Simulation summary

| formula | space group | case | method | remark | result |
|---|---|---|---|---|---|
| Ge2C | Imm2 | - | DFT-LDA | - | computed VBM–CBM gap 0.00 eV |
| LaI3 | P63/m | - | revPBE+D3 | without LO-TO splitting | highest-frequency Γ mode without LO–TO splitting 122 1/cm |
| Hf3Co3GeSi2 | P-62m | - | GGA-PBE | - | electronic DOS in a window of about ±0.2 eV centered on the Fermi energy 0.632 states/eV per atom; degree of spin polarisation around E_F 4.47 %; maximum local spin moment 0.254 μB |
| W2MoO9 | Cmmm, no. 65 | -1.5% uniaxial strain along [001] | GGA-PBE | - | total energy per atom referenced to zero strain 6.558 meV atom⁻¹; uniaxial normal stress (compression negative) -9.521 GPa |